First-principles data

1. CaMg2Ag3 (P4/mmm): r²SCAN Drude plasma energy ħΩ_p 6.52 eV, √⟨v_F²⟩ 9.22 ×10⁵ m/s, product of resistivity and mean free path 11.5 ×10⁻¹⁶ Ω m², ħω_p,min 5.55 eV, ω_p,max 6.95 eV, electrical resistivity times electron mean free path (ρ·λ) for transport along the best axis 10.7 ×10⁻¹⁶ Ω m²
2. ordered Hf₀.₇₅Zr₀.₂₅Al₂ (R3m): r²SCAN Drude plasma energy ħΩ_p 1.91 eV, √⟨v_F²⟩ 3.46 ×10⁵ m/s, product of resistivity and mean free path 54.9 ×10⁻¹⁶ Ω m², ħω_p,min 1.91 eV, ω_p,max 1.92 eV, electrical resistivity times electron mean free path (ρ·λ) for transport along the best axis 54.8 ×10⁻¹⁶ Ω m²